{"compound": "tetragonal lead hafnium oxide(110)", "space_group": "I4/m, No. 87", "method": "DFT-r2SCAN", "surface energy [J/m²]": 0.31}
{"compound": "orthorhombic Bi3B5O12(001)", "space_group": "Pnma, No. 62", "method": "r2SCAN+rVV10", "surface energy [J/m²]": 0.57}